According to PBEsol on rescaled r2SCAN geometries, Clᵢ in CoSi (space group P2₁3, cubic) (ground-state interstitial configuration, 2 Co + 2 Si nearest neighbours of Cl, Si host atoms displaced from ideal positions, μ_Cl from Cl₂ gas) (remark: not checked against measurements; the small cell strains the interstitial, raising its energy) has a heat of solution without zero-point correction of 8.24 eV and a ZPE-corrected solution energy (ZPE from r2SCAN) of 8.30 eV. At the PBE0-D3(BJ) on r2SCAN+rVV10 geometries level, one H2O molecule in MgSiO₃ in non-crystalline form (most stable location in one simulation box, center-to-nearest-atom distance in undisturbed glass: 2.45 Å, shortest contact: H···O 1.81 Å) (remark: not checked against measurements; a learned potential made the glass; bonds of the glass change; for the intact gas, which may also react with the glass) shows a dissolution energy (referenced to the free gas, negative if favorable) of -1.49 eV. According to RPBE on r2SCAN geometries, Bi_Si in ZrSi₂ (space group Cmcm, orthorhombic) (energetically preferred site among the inequivalent ones) (remark: not checked against measurements) has a solution energy of Bi relative to bulk Bi and bulk Si of 1.92 eV. According to optB86b-vdW on r2SCAN geometries, Zn_Nb in NbSi₂ (space group P6₂22, hexagonal) (remark: not checked against measurements) has a solution energy of Zn relative to bulk Zn and bulk Nb of 3.64 eV.